First-principles data

compound, space group, case, functional, remark, result
IrCu₄Al₅, "P4/mmm, #123", -, LDA, -, density of states within about 0.2 eV of the Fermi energy 0.291 states/eV per atom
Ni₂AgCu₅, "Pmm2, #25", -1% [100] uniaxial strain, LDA, -, density of states within about 0.2 eV of the Fermi energy 0.498 states/eV per atom
V₅ReFe₄, "P4/mmm, #123", -, r2SCAN, doubtful, density of states within about 0.2 eV of the Fermi energy 0.718 states/eV per atom; spin polarization around the Fermi energy 25.69 %; Hill-averaged shear modulus G_H 101.2 GPa; aggregate Young's modulus Y (VRH) 245.0 GPa; C11 283.8 GPa; C12 77.78 GPa
TiWInC, "P6₃mc, #186", -, PBEsol, -, density of states within about 0.2 eV of the Fermi energy 0.398 states/eV per atom; Hill-averaged shear modulus G_H 112.6 GPa; aggregate Young's modulus Y (VRH) 278.6 GPa; C11 330.2 GPa; C12 89.37 GPa; C13 113.1 GPa
AsTe, "Fm3̄m, #225", +0.5% [001] uniaxial strain, HSE06, -, density of states within about 0.2 eV of the Fermi energy 0.470 states/eV per atom; mean Fermi speed 16.42 10⁵ m/s; total energy per atom referenced to zero strain 0.176 meV atom⁻¹; uniaxial stress σ (positive in tension) 0.596 GPa
W₂RuCo₅, "Amm2, #38", -1.5% [010] uniaxial strain, r2SCAN, -, density of states within about 0.2 eV of the Fermi energy 0.842 states/eV per atom; total energy per atom referenced to zero strain 3.841 meV atom⁻¹; uniaxial stress σ (positive in tension) -7.033 GPa
Sn₃S₅Te, "P3m1, #156", -, TM, -, density of states within about 0.2 eV of the Fermi energy 0.178 states/eV per atom
Co₄Pd₃Ni₃, "P3m1, #156", -1% [112̄0] uniaxial strain, BEEF-vdW, -, density of states within about 0.2 eV of the Fermi energy 1.150 states/eV per atom; spin polarization around the Fermi energy -70.62 %; maximum site-projected spin moment 1.846 μ_B
MgHfCo₂, "Fm3̄m, #225", -, LAK, -, density of states within about 0.2 eV of the Fermi energy 0.131 states/eV per atom
IrPd₂, "I4/mmm, #139", 12 GPa, vdW-DF, -, density of states within about 0.2 eV of the Fermi energy 1.690 states/eV per atom; mean Fermi speed 3.349 10⁵ m/s
ordered SnSe₀.₇₅Te₀.₂₅, "Pm, #6", same cell size and shape as Ge₄Se₃Te, LDA, -, density of states within about 0.2 eV of the Fermi energy 0.070 states/eV per atom
In₃AsSb₂, "Cm, #8", -, AM05, -, density of states within about 0.2 eV of the Fermi energy 0.398 states/eV per atom